r²SCAN+rVV10 run on pyrite-type OsTe2 finished: ρ = 11.19 g/cm³, cohesive energy per atom = 4.68 eV/atom, D(E_F) = 0.019 per eV per atom
DFT (r2SCAN) run on P2O5 (space group P321) finished: ρ = 3.36 g/cm³, energy relative to competing phases = 87 meV/atom, cohesive energy per atom = 5.03 eV/atom [experiment: P4O10 (H-form, R3c): density 2.3 g/cm³; P4O10 (amorphous): cohesive energy 1626.8 kcal/mol (atomization enthalpy at 298 K, thermochemical enthalpies)]
DFT (r2SCAN) run on Sc8BaAs4Se6 (space group P2/m) finished: ρ = 4.71 g/cm³, energy relative to competing phases = 30 meV/atom, cohesive energy per atom = 5.05 eV/atom, D(E_F) = 0.27 per eV per atom
DFT (r2SCAN) run on NiCo3As8 (space group Cm) finished: ρ = 7.42 g/cm³, energy relative to competing phases = 14 meV/atom, cohesive energy per atom = 3.74 eV/atom, D(E_F) = 0.19 per eV per atom
DFT (r2SCAN) run on Sc2Co2Sn (space group P4/mbm) finished: ρ = 6.29 g/cm³, energy relative to competing phases = 90 meV/atom, cohesive energy per atom = 4.52 eV/atom, D(E_F) = 0.53 per eV per atom
r²SCAN+rVV10 run on Ba3K2Sb3 (space group P6_3/mcm) finished: ρ = 4.26 g/cm³, energy relative to competing phases = 77 meV/atom, cohesive energy per atom = 3.12 eV/atom, D(E_F) = 0.74 per eV per atom
DFT (r2SCAN) run on Al2Re3B (space group P4_132) finished: ρ = 13.22 g/cm³, energy relative to competing phases = 295 meV/atom, cohesive energy per atom = 6.08 eV/atom, D(E_F) = 0.85 per eV per atom
r²SCAN+rVV10 run on In3Sb2 (space group P-3m1) finished: ρ = 7.00 g/cm³, cohesive energy per atom = 2.63 eV/atom, D(E_F) = 0.473 per eV per atom